First-principles data

According to AM05, fluorite-type CoSi2 in Fm-3m (-1.5% biaxial strain in the (001) plane) has a density of states N(E) averaged over approximately E_F ± 0.2 eV of 0.336 states/eV per atom, a mean Fermi velocity ⟨v_F⟩ of 7.551 10⁵ m/s, an E(ε) − E(0) of 4.289 meV/atom and an avg. in-plane stress (+ = tension) of -3.639 GPa.
According to GGA-PBEsol, CrTiCN in Cm (-1.2% biaxial strain in the (001) plane) has a density of states N(E) averaged over approximately E_F ± 0.4 eV of 0.424 states/eV per atom, a largest single-site spin moment (m_max) of 1.424 μ_B, an E(ε) − E(0) of 5.250 meV/atom and an avg. in-plane stress (+ = tension) of -7.600 GPa.
According to r²SCAN+rVV10, ordered Si0.5Ge2.5Sb4 in Pm has a density of states N(E) averaged over approximately E_F ± 0.4 eV of 0.269 states/eV per atom.
According to r²SCAN, cubic perovskite TiPbO3 (initial space group: Pm-3m) has an energy relative to the P4mm phase of 30.97 meV/atom.
At the GGA-PBE level, V3NdP3 in Pmc21 shows a length of lattice vector a of 3.551 angstrom, a unit-cell parameter b of 8.288 angstrom and a cell length c of 8.385 angstrom.
According to GGA-PBEsol, MgCd5S5Se in P31m (remark: without LO-TO splitting) has an ω_max(Γ) of 328 cm⁻¹.
At the MACE-MPA-0 (machine-learned potential) level, PbSi2Ge3 in Cm (keeping the SnSi2Ge3 lattice) shows a G_VRH of 25.94 GPa and a VRH-averaged elastic modulus E of 69.06 GPa.
According to SevenNet-0 (machine-learned potential), InB3P2Sb2 in R3m has a V/N of 18.2 Å^3/atom.